DFT results

The (100) surface plane of Nb1 O4 Ti1 (I4̄m2) (slab thickness = 3.9 Å) was studied in DFT-r2SCAN, where its vacuum work function equals 3.85 eV.
The (010) surface plane of Mo1 W1 (Cmmm) (slab thickness = 11.2 Å) was studied in DFT-PBE, where its vacuum work function equals 4.60 eV.
Within DFT (LDA), the (110) surface plane of CsCl-type iron rhodium (slab thickness = 8.4 Å) is found to have a vacuum work function of 5.19 eV.
The (10-10) surface of Zr2NbN3 (P-3m1) (5.5 Å film) was studied in DFT-PBEsol, where its vacuum work function equals 3.79 eV.
Within DFT-PBE, the (100) surface plane of Fe1 Ni2 Pd2 Pt1 (C2) (slab thickness = 6.5 Å) is found to have a vacuum work function of 5.06 eV.
Within DFT-PBE, the (010) surface plane of Ge1 Ni2 Si1 (Pmc2₁) (slab thickness = 11.5 Å) is found to have a vacuum work function of 4.33 eV.
The (001) surface plane of MnP-type platinum monogermanide (slab thickness = 6.1 Å) was studied in DFT-PBEsol, where its vacuum work function equals 4.69 eV.
The (001) surface plane of osbornite (titanium(III) nitride) (slab thickness = 10.5 Å) was studied in DFT-r2SCAN, where its vacuum work function equals 2.75 eV. When TiN (Fm-3m) is measured, the work function is 4.6 eV.
The (101̄0) surface plane of NiAs-type palladium monoantimonide (slab thickness = 7.2 Å) was studied in DFT-PBE, where its vacuum work function equals 4.64 eV.
The (110) surface plane of Fe1 Mn1 Ni2 (P4/mmm) (slab thickness = 3.7 Å) was studied in DFT-PBE, where its vacuum work function equals 4.47 eV.
The (101̄0) surface plane of anti-CdI2-type ditantalum carbide (slab thickness = 10.7 Å) was studied in optB86b-vdW, where its vacuum work function equals 3.92 eV.
The (100) surface plane of Co2 Si2 Zr1 (I4/mmm) (slab thickness = 5.6 Å) was studied in DFT-PBEsol, where its vacuum work function equals 4.55 eV.